DFT results

We ran r²SCAN on a Si dangling bond (backed by three Si) near the interface of SiO2 on Si0.75Ge0.25(001) strained to Si (0.8 Å into the Si0.75Ge0.25 from interface 2, total charge +1, reaction: Si-H → bare Si + H in a nearby bond) (remark: one path at one site in one model; the same calculation in HSE06 missed its lab check) and found that its energy of the transition state relative to the neutral passivated site alone and a hole at the valence edge of Si0.75Ge0.25 is 2.58 eV.